At the r²SCAN with a full core hole level, an O atom (neighbours Ga at 1.81 Å (which has 4 O), Ga at 1.86 Å (3 O), In at 2.14 Å (6 O); 3.06 Å from the defect) at an O vacancy (charge 0; the missing O was bonded to 1 Ga and 2 Zn; nearest metals Ga at 1.4 Å, Zn at 1.8 Å, Ga at 2.9 Å, Zn at 3.1 Å and Ga at 3.8 Å) in amorphous InGaZnO4 of low density (5.53 g/cm³) (1 eV broadening, energy scale calibrated to ZnO's measured peak) (remark: such values missed their lab check; a learned potential made the glass) shows a photon energy at which the O K-edge absorption cross section first reaches 0.25 Mb of 532.36 eV, an E_centroid (O K-edge XAS, 528–548 eV) of 538.95 eV, a 1st peak energy in O K-XANES (of 3 peaks) of 533.7 eV, an O K-edge photoabsorption peak location (no. 2 of 3) of 538.4 eV and a photon energy at the 3rd of 3 O K-edge absorption maxima of 545.2 eV.